First-principles data

| Compound | Symmetry | Case | Theory | Result |
|---|---|---|---|---|
| Al5Rh4Nb | P4/mmm | Ta atom occupying a Nb lattice site, sublattice concentration 1/4 | MACE-MPA-0 (machine-learned potential) | substitution energy 0.2 eV |
| Cd5MgSe6 | R3 | As atom occupying a Se lattice site (site 2 of 4), sublattice concentration 1/12 | r2SCAN | calculated widest gap near the Fermi level 1.168 eV; calculated gap between filled and empty levels 0.000 eV |